Computed values

harmonic transition-state theory on RPBE//rev-vdW-DF2 predicts that the cleavage of SiH* to H* + Si* on Ru(0001) with a preadsorbed O adlayer of areal density 11.8 nm⁻² (surface cell area 1.02 nm²) (remark: the barrier may be too high, as the path starts above the reactants' lowest state) has a log10(kf/s⁻¹) at 200 °C of 6.3, a log10(kf/s⁻¹) at 300 °C of 7.6, a log10(kf/s⁻¹) at 400 °C of 8.5 and a log10 kb (s⁻¹ per site, unit coverages) at 300 °C of 11.6.

harmonic transition-state theory on rev-vdW-DF2 predicts that the reaction CH3CC* + O* → CH2CC* + OH* on the Mo(321) surface (remark: this method missed its lab check on barriers) has a log10 of the forward rate coefficient in s⁻¹ per surface site at 200 °C, for unit coverages of the reactants of -1.3, a log10 of the forward rate coefficient in s⁻¹ per surface site at 300 °C, for unit coverages of the reactants of 1.1, a log10 of the forward rate coefficient in s⁻¹ per surface site at 400 °C, for unit coverages of the reactants of 2.8 and a log10 kb (s⁻¹ per site, unit coverages) at 300 °C of 5.6.

harmonic transition-state theory on rev-vdW-DF2 predicts that the reaction Rh(CH2CHCH2)2* + O* → Rh(CH2CHCH2)(CH2CHCH)* + OH* on the Rh(111) surface (remark: this method missed its lab check on barriers) has a log10 of the forward rate coefficient in s⁻¹ per surface site at 200 °C, for unit coverages of the reactants of -1.1, a log10 of the forward rate coefficient in s⁻¹ per surface site at 300 °C, for unit coverages of the reactants of 1.4, a log10 of the forward rate coefficient in s⁻¹ per surface site at 400 °C, for unit coverages of the reactants of 3.1 and a log10 kb (s⁻¹ per site, unit coverages) at 300 °C of -0.5.